Crystal & System & Theory & Remark & Result \\
\hline
4H-SiC & $\mathrm{Mg_{Si}}$–$\mathrm{B_{Si}}$ complex, 4H polytype, charge -2, C1 symmetry, local vibrational mode: the 2nd highest of 3, in a phonon gap & RPBE at r²SCAN's lattice & its lab check passed, but had no case like this & wave number within the harmonic approximation 689 cm^-1 \\
GaN(0001) with three F for every four top Ga atoms & reaction Ga* + F* + H2(g) → GaH* + HF(g) at a top Ga atom (originally bonded to 3 N and 3 F), 1.40 nm² supercell & HSE06-D3(BJ)//r²SCAN+rVV10 & not checked against measurements; the polar slab has an unscreened field & energy of reaction for ligand uptake 0.66 eV \\